Computed values

CF3I (Cmce), at a pressure of 1.5 GPa / r2SCAN+rVV10 / volume: 17 Å³/atom